First-principles data

With DFT (r2SCAN), we obtain for the 15 O atoms (those within 4 Å of the defect) at an O vacancy holding one H (charge +1; as H on metal; the missing O was bonded to 1 In and 2 Ga; nearest metals Ga at 2.0 Å, In at 2.1 Å, Ga at 2.2 Å, Ga at 3.1 Å and In at 3.6 Å) in amorphous In-Ga-Zn oxide (In:Ga:Zn = 1:4:1) (remark: not checked against measurements; a learned potential made the glass; without the cell's charged background, about 0.2 eV higher per unit of positive charge) a mean initial-state ΔE_B(O 1s) relative to the same atoms with no defect of -0.04 eV. Calculations on the 15 O atoms (those within 4 Å of the defect) at an O vacancy holding one H (charge -1; as H on metal; the missing O was bonded to 2 Ga and 1 Zn; nearest metals Ga at 1.2 Å, Ga at 1.7 Å, Zn at 2.7 Å, Ga at 3.5 Å and Zn at 3.6 Å) in amorphous Ga-Zn oxide (Ga:Zn = 1:1) with DFT (r2SCAN) (remark: not checked against measurements; a learned potential made the glass; metals trap two of the electrons; without the cell's charged background, about 0.2 eV higher per unit of positive charge) yield a mean initial-state ΔE_B(O 1s) relative to the same atoms with no defect of -0.08 eV. With DFT (r2SCAN), we obtain for the 12 O atoms (those within 4 Å of the defect) at an O vacancy (charge +2; the missing O was bonded to 1 Ga and 3 Zn; nearest metals Zn at 2.1 Å, Zn at 2.3 Å, Ga at 2.9 Å, Zn at 2.9 Å and Zn at 3.4 Å) in a-InGaZnO (In:Ga:Zn = 1:1:2) (remark: not checked against measurements; a learned potential made the glass; without the cell's charged background, about 0.2 eV higher per unit of positive charge) a mean initial-state ΔE_B(O 1s) relative to the same atoms with no defect of 0.09 eV. With DFT (r2SCAN), we obtain for the 11 O atoms (those within 4 Å of the defect) at interstitial H (charge -1; as H on metal; nearest metals In at 1.7 Å, In at 2.3 Å, Ga at 3.0 Å, In at 3.1 Å and Ga at 3.1 Å) in a-In-Ga-O (cation ratio In:Ga = 1:2) (remark: not checked against measurements; a learned potential made the glass; usually not the lowest form at this charge; without the cell's charged background, about 0.2 eV higher per unit of positive charge) a mean initial-state ΔE_B(O 1s) relative to the same atoms with no defect of -0.07 eV. Calculations on the 11 non-hydroxyl O atoms (those within 4 Å of the defect) at interstitial H (charge -1; as a hydroxyl; nearest metals In at 2.3 Å, Zn at 2.3 Å, Zn at 2.6 Å, In at 2.7 Å and In at 2.8 Å) in amorphous In-Ga-Zn oxide (In:Ga:Zn = 3:1:1) with DFT (r2SCAN) (remark: not checked against measurements; a learned potential made the glass; it may ionize in a larger cell; metals trap two of the electrons, and in HSE06 such forms are almost never as stable as charge +1; without the cell's charged background, about 0.2 eV higher per unit of positive charge) yield a mean initial-state ΔE_B(O 1s) relative to the same atoms with no defect of -0.07 eV. With DFT (r2SCAN), we obtain for the 21 O atoms (those within 4 Å of the defect) at an O vacancy with one H 3.9 Å away (charge -1; as H on metal; the missing O was bonded to 1 Ga and 3 Zn; the metals nearest to the vacant site are Ga at 1.6 Å, Zn at 1.6 Å, Ga at 2.0 Å, Ga at 3.2 Å and Ga at 3.3 Å) in a-InGaZnO (In:Ga:Zn = 1:3:2) (remark: not checked against measurements; a learned potential made the glass; it may ionize in a larger cell; metals trap two of the electrons, and in HSE06 such forms are almost never as stable as charge +1; without the cell's charged background, about 0.2 eV higher per unit of positive charge) a mean initial-state ΔE_B(O 1s) relative to the same atoms with no defect of -0.10 eV. Calculations on the 16 non-hydroxyl O atoms (those within 4 Å of the defect) at two interstitial H from a split H2 (charge 0; as one H on metal and a hydroxyl; the metals nearest to either H are Zn at 1.7 Å, Zn at 1.8 Å, In at 2.7 Å, Zn at 2.7 Å and Zn at 2.7 Å) in a-InGaZnO (In:Ga:Zn = 5:1:6) with DFT (r2SCAN) (remark: not checked against measurements; a learned potential made the glass) yield a mean initial-state ΔE_B(O 1s) relative to the same atoms with no defect of 0.01 eV. Calculations on the 11 O atoms (those within 4 Å of the defect) at an O vacancy (charge +2; the missing O was bonded to 2 In and 1 Zn; nearest metals In at 2.3 Å, Zn at 2.6 Å, Zn at 2.8 Å, In at 2.9 Å and Zn at 3.2 Å) in amorphous In-Ga-Zn oxide (In:Ga:Zn = 2:1:2) with DFT (r2SCAN) (remark: not checked against measurements; a learned potential made the glass; without the cell's charged background, about 0.2 eV higher per unit of positive charge) yield a mean initial-state ΔE_B(O 1s) relative to the same atoms with no defect of 0.18 eV. With DFT (r2SCAN), we obtain for the 84 O atoms in amorphous In-Ga-Zn oxide (In:Ga:Zn = 1:3:6) (defect-free, quenched sample 5) (remark: not checked against measurements; a learned potential made the glass) an average initial-state chemical shift in O 1s binding energy for the 15 atoms coordinated to 2 Ga and 1 Zn, with respect to the mean over all oxygen atoms of 0.03 eV, an average initial-state chemical shift in O 1s binding energy for the 3 atoms coordinated to 2 Ga and 2 Zn, with respect to the mean over all oxygen atoms of 0.70 eV, an average initial-state chemical shift in O 1s binding energy for the 7 atoms coordinated to 1 Ga and 2 Zn, with respect to the mean over all oxygen atoms of -0.31 eV, an average initial-state chemical shift in O 1s binding energy for the 14 atoms coordinated to 1 Ga and 3 Zn, with respect to the mean over all oxygen atoms of 0.23 eV, an average initial-state chemical shift in O 1s binding energy for the 3 atoms coordinated to 2 In and 2 Zn, with respect to the mean over all oxygen atoms of -0.33 eV and an average initial-state O 1s binding energy shift of the 3 atoms coordinated by 1 In, 2 Ga and 1 Zn relative to the overall O average of 0.07 eV. Calculations on the 15 O atoms (those within 4 Å of the defect) at an O vacancy with one H 2.2 Å away (charge -1; as H on metal; the missing O was bonded to 2 In and 1 Zn; the metals nearest to the vacant site are Zn at 1.7 Å, In at 1.7 Å, In at 1.9 Å, Zn at 3.1 Å and Zn at 3.5 Å) in a-In-Zn-O (cation ratio In:Zn = 1:1) with DFT (r2SCAN) (remark: not checked against measurements; a learned potential made the glass; it may ionize in a larger cell; metals trap two of the electrons, and in HSE06 such forms are almost never as stable as charge +1; without the cell's charged background, about 0.2 eV higher per unit of positive charge) yield a mean initial-state ΔE_B(O 1s) relative to the same atoms with no defect of -0.10 eV. With PBEsol on HSE06 geometries, we obtain for the model's 2 O atoms bonded to three Hf and one In in the amorphous HfO2 in a stack of amorphous InGaZnO4 capped with amorphous HfO2 (remark: atoms' shifts narrowly missed their lab check; one small model of the interface) a mean initial-state O 1s binding energy shift relative to the average in the amorphous HfO2 interior of 0.62 eV, a lowest value of the initial-state O 1s core-level shift (CLS) with the mean line inside the a-HfO2 layer taken as zero of 0.45 eV and a maximum initial-state O 1s core-level shift relative to the mean line inside the amorphous HfO2 of 0.78 eV. With DFT (r2SCAN), we obtain for the 13 O atoms (those within 4 Å of the defect) at an O vacancy (charge +2; the missing O was bonded to 1 In and 2 Ga; nearest metals Ga at 2.4 Å, Ga at 2.6 Å, In at 2.6 Å, In at 3.0 Å and Ga at 3.1 Å) in a-In-Ga-O (cation ratio In:Ga = 1:5) (remark: not checked against measurements; a learned potential made the glass; includes a lasting rearrangement of the glass; without the cell's charged background, about 0.2 eV higher per unit of positive charge) a mean initial-state ΔE_B(O 1s) relative to the same atoms with no defect of 0.08 eV. With DFT (r2SCAN), we obtain for the 12 O atoms (those within 4 Å of the defect) at interstitial H (charge -1; as H on metal; nearest metals In at 1.7 Å, In at 3.1 Å, In at 3.1 Å, In at 3.2 Å and In at 3.5 Å) in am-In2O3 (remark: not checked against measurements; a learned potential made the glass; usually not the lowest form at this charge; includes a lasting rearrangement of the glass; without the cell's charged background, about 0.2 eV higher per unit of positive charge) a mean initial-state ΔE_B(O 1s) relative to the same atoms with no defect of -0.02 eV.